First-principles data

Within r2SCAN meta-GGA, P on Si's site near the interface of nitrided SiO2 on the polar faces of 4H-SiC (Si-face 4H-SiC(0001)/nitrided SiO2 interface 1, 3.3 Å on the 4H-SiC side) (remark: one site in one model; shallow levels aren't counted) is found to have a thermodynamically stable charge state with E_F at the 4H-SiC valence band maximum of 1 e and an equilibrium defect charge with E_F aligned to the bottom of the conduction band of 4H-SiC of -1 e.